| crystal | symmetry | theory | result |
|---|---|---|---|
| LaMnInS₃ | Pnma, orthorhombic | DFT (r2SCAN) | electron DOS mass mde 5.0 m_0; effective conduction band density of states (300 K) 2.8e+20 cm^-3; energy distance to the next-lowest conduction band with the same spin orientation 0.00 eV; hole effective mass 2.2 m_0; valence band DOS mass 3.0 m_0; effective valence band density of states (300 K) 1.3e+20 cm^-3 |
| Na₂LiI₃ | Immm, orthorhombic | r2SCAN+rVV10 | electron DOS mass mde 0.29 m_0; effective conduction band density of states (300 K) 3.9e+18 cm^-3; ΔE to next CB 1.10 eV; hole effective mass 1.5 m_0; valence band DOS mass 3.8 m_0; effective valence band density of states (300 K) 1.9e+20 cm^-3 |
| Ag₂Cr₂SbS₆ | C2/m, monoclinic | DFT (r2SCAN) | electron DOS mass mde 4.9 m_0; effective conduction band density of states (300 K) 2.7e+20 cm^-3; energy distance to the next-lowest conduction band with the same spin orientation 0.44 eV; hole effective mass 1.8 m_0; valence band DOS mass 4.3 m_0; effective valence band density of states (300 K) 2.3e+20 cm^-3 |
| K₄SmHo₃Se₈ | R-3m, rhombohedral | r2SCAN+rVV10 | electron DOS mass mde 1.2 m_0; effective conduction band density of states (300 K) 3.2e+19 cm^-3; ΔE to next CB 0.00 eV; hole effective mass 0.69 m_0; valence band DOS mass 1.3 m_0; effective valence band density of states (300 K) 3.9e+19 cm^-3 |
| Se₂S | P1, triclinic | r2SCAN+rVV10 | electron DOS mass mde 2.8 m_0; effective conduction band density of states (300 K) 1.2e+20 cm^-3; ΔE to next CB 0.25 eV; hole effective mass 0.91 m_0; valence band DOS mass 1.7 m_0; effective valence band density of states (300 K) 5.5e+19 cm^-3 |
| AcGaSe₂ | P2₁/m, monoclinic | r2SCAN+rVV10 | electron DOS mass mde 0.77 m_0; effective conduction band density of states (300 K) 1.7e+19 cm^-3; ΔE to next CB 0.24 eV; hole effective mass 0.72 m_0; valence band DOS mass 2.4 m_0; effective valence band density of states (300 K) 9.3e+19 cm^-3 |
| KOsCl₂F₆ | Pmmn, orthorhombic | r2SCAN+rVV10 | electron DOS mass mde 20 m_0; effective conduction band density of states (300 K) 2.2e+21 cm^-3; energy distance to the next-lowest conduction band with the same spin orientation 0.00 eV; hole effective mass 26 m_0; valence band DOS mass 18 m_0; effective valence band density of states (300 K) 2e+21 cm^-3 |
| Cs₃LaF₆ | C2/m, monoclinic | DFT (r2SCAN) | electron DOS mass mde 0.52 m_0; effective conduction band density of states (300 K) 9.4e+18 cm^-3; ΔE to next CB 0.88 eV; hole effective mass 4.2 m_0; valence band DOS mass 6.7 m_0; effective valence band density of states (300 K) 4.4e+20 cm^-3 |
| Cs₃LaNp₂Te₆ | C2/m, monoclinic | r2SCAN+rVV10 | electron DOS mass mde 1.3 m_0; effective conduction band density of states (300 K) 3.7e+19 cm^-3; energy distance to the next-lowest conduction band with the same spin orientation 0.10 eV; hole effective mass 5.5 m_0; valence band DOS mass 3.2 m_0; effective valence band density of states (300 K) 1.4e+20 cm^-3 |
| SrLa₂WO₇ | P2₁/c, monoclinic | DFT (r2SCAN) | electron DOS mass mde 4.9 m_0; effective conduction band density of states (300 K) 2.7e+20 cm^-3; ΔE to next CB 0.00 eV; hole effective mass 7.3 m_0; valence band DOS mass 8.4 m_0; effective valence band density of states (300 K) 6.1e+20 cm^-3 |
| C₁₀H₁₂N₈O₄ | C2/c, monoclinic | r2SCAN+rVV10 | electron DOS mass mde 12 m_0; effective conduction band density of states (300 K) 1e+21 cm^-3; ΔE to next CB 0.00 eV; hole effective mass 24 m_0; valence band DOS mass 17 m_0; effective valence band density of states (300 K) 1.8e+21 cm^-3 |
| TbWN₃ | P2₁/m, monoclinic | DFT (r2SCAN) | electron DOS mass mde 0.94 m_0; effective conduction band density of states (300 K) 2.3e+19 cm^-3; ΔE to next CB 0.84 eV; hole effective mass 0.97 m_0; valence band DOS mass 2.9 m_0; effective valence band density of states (300 K) 1.2e+20 cm^-3 |
| Na₂HgOBr₂ | Cmcm, orthorhombic | r2SCAN+rVV10 | electron DOS mass mde 0.57 m_0; effective conduction band density of states (300 K) 1.1e+19 cm^-3; ΔE to next CB 2.43 eV; hole effective mass 4.9 m_0; valence band DOS mass 12 m_0; effective valence band density of states (300 K) 1e+21 cm^-3 |
| calcium metagermanate | C2/c, monoclinic | DFT (r2SCAN) | electron DOS mass mde 0.46 m_0; effective conduction band density of states (300 K) 7.7e+18 cm^-3; ΔE to next CB 1.36 eV; hole effective mass 3.3 m_0; valence band DOS mass 4.5 m_0; effective valence band density of states (300 K) 2.4e+20 cm^-3 |
| skutterudite iridium triarsenide | - | DFT (r2SCAN) | electron DOS mass mde 1.7 m_0; effective conduction band density of states (300 K) 5.7e+19 cm^-3; ΔE to next CB 0.00 eV; hole effective mass 0.069 m_0; valence band DOS mass 0.059 m_0; effective valence band density of states (300 K) 3.6e+17 cm^-3 |
| CrH₂F₂ | C2/m, monoclinic | r2SCAN+U+rVV10 | electron DOS mass mde 17 m_0; effective conduction band density of states (300 K) 1.8e+21 cm^-3; energy distance to the next-lowest conduction band with the same spin orientation 0.00 eV; hole effective mass 37 m_0; valence band DOS mass 27 m_0; effective valence band density of states (300 K) 3.6e+21 cm^-3 |